Compound & Space group & Case & Method & Result \\
\hline
K4CdP2 & R-3m & on the lattice of K4CdAs2 & DFT-PBEsol & direction-averaged hole mass mh (harmonic mean) 2.246 m_0 \\
cubic xenon (Xe) & Pm-3n, #223 & - & vdW-DF2 & atomic volume 65.9 Å^3/atom \\